DFT results

| crystal | case | theory | remark | E_ads for reactive adsorption from the gas phase (negative if exothermic) [eV] |
|---|---|---|---|---|
| tantalum(V) dimethylamide adsorbed on the bare (110) surface of Ta | coverage 0.81 per nm², reacted: split into TaC8H24N4 (on Ta), C2H4N (on Ta) and 2 × H (on Ta), 1 Ta-N and 2 C-H bonds opened | vdW-DF2 | the same calculation in r2SCAN+rVV10 missed its lab check; other products may be lower | -3.75 |
| AlEt3 adsorbed on hydroxylated wurtzite ZnO(0001), with 5.6 bridging OH per nm² | coverage 0.92 per nm², reacted: split into AlC4H10 (on O) and C2H5 (on Zn), 1 Al-C bond opened | rev-vdW-DF2//r2SCAN+rVV10 | not checked against measurements; the slab has an unscreened polarization field; counts from the monomer, though the vapour can be largely dimers; other products may be lower | -3.17 |
| Cl2 adsorbed on aminated monoclinic HfO2(001), with 3.8 bridging NH2 and 3.8 bridging OH per nm² | coverage 0.95 per nm², reacted: split into Cl (on Hf) and Cl (on N), 1 Cl-Cl bond opened | ωB97M-V//r2SCAN+rVV10 | not checked against measurements; the surface is metastable, as it has a lower form; other products may be lower | -1.54 |
| SiH(NMe2)3 adsorbed on bare β-Si3N4(0001) | coverage 0.67 per nm², reacted: split into SiC6H18N3 (on N and Si) and H (on N), 1 C-H bond opened | HSE06-D3//r2SCAN+rVV10 | not checked against measurements; the surface is metastable, as it has a lower form; other products may be lower | -6.79 |
| HOAc on an otherwise adsorbate-free Re(0001) facet | coverage 0.95 per nm², reacted: split into C2H4O (on Re) and O (on Re), 1 C-O bond opened | vdW-DF2 | the same calculation in r2SCAN+rVV10 missed its lab check; other products may be lower | -0.97 |
| H₂ on clean Ni(111) | coverage 1.20 per nm², reacted: split into 2 × H (on Ni), 1 H-H bond opened | vdW-DF2 | the same calculation in r2SCAN+rVV10 missed its lab check; other products may be lower | -0.43 |
| CF₂ on a GaN(10-10) slab terminated by one OH per top Ga atom and one H per top N atom | coverage 1.01 per nm², reacted: CHOF2 (with OH from the surface, on Ga) | RPBE-D3//r2SCAN+rVV10 | not checked against measurements; other products may be lower | -1.89 |
| adsorption structure of GeCl₄ on bare, non-hydroxylated m-ZrO₂(-111) | coverage 0.75 per nm², reacted: split into GeCl3 (on O and Zr) and Cl (on Zr), 1 Ge-Cl bond opened | r2SCAN+rVV10 | not checked against measurements; other products may be lower | -2.49 |
| CF₂ on an AlN(0001) slab with OH on three out of four top Al atoms and H₂O on the others | coverage 1.00 per nm², reacted: CHF2 (with H from the surface, on O) | ωB97M-V//r2SCAN+rVV10 | not checked against measurements; the slab has an unscreened polarization field; the surface is metastable, as it has a lower form; other products may be lower | -2.92 |
| (methylcyclopentadienyl)trimethylplatinum on pristine aluminum (111) | coverage 0.91 per nm², reacted: split into PtC3H9 (on Al) and C6H7 (on Al), 5 Pt-C bonds opened | vdW-DF2 | the same calculation in r2SCAN+rVV10 missed its lab check; other products may be lower | -2.25 |
| C2H4 adsorbed on Ge(100)-(2×1), with one OH and one H on each dimer, and every OH on the same side of the row | coverage 0.78 per nm², reacted: 2 of its C on 1 Ge, inserted into a surface bond, and in the surface 1 Ge-Ge bond opened | HSE06-D3//r2SCAN+rVV10 | not checked against measurements; other products may be lower | -1.07 |
| Si₂Cl₆ adsorbed on bare hexagonal La₂O₃(0001) | coverage 0.83 per nm², reacted: split into Si2Cl4 (on La and O) and 2 × Cl (on La), 2 Si-Cl bonds opened | ωB97M-V//r2SCAN+rVV10 | not checked against measurements; other products may be lower | -4.75 |
| RuCp2 adsorbed on bare diamond(100), with symmetric dimers (2×1) | coverage 0.99 per nm², reacted: split into RuC10H8 (on C) and 2 × H (on C), 2 C-H bonds opened | HSE06-D3//r2SCAN+rVV10 | the same calculation in r2SCAN+rVV10 missed its lab check; other products may be lower | -7.03 |
| InMe3 adsorbed on bare amorphous Al2O3 | coverage 0.90 per nm², reacted: split into InC2H6 (on O) and CH3 (on Al), 1 In-C bond opened | RPBE-D3//r2SCAN+rVV10 | not checked against measurements; one small patch, and a learned potential made the glass; other products may be lower | -1.97 |
| CF₂ over fluorinated rutile GeO₂(110) bearing F at 5.6 nm⁻² in terminal and 5.6 nm⁻² in bridging sites | coverage 0.93 per nm², reacted: CF3 (with F from the surface, on Ge) | rev-vdW-DF2//r2SCAN+rVV10 | not checked against measurements; depends on the slab's thickness; other products may be lower | -1.29 |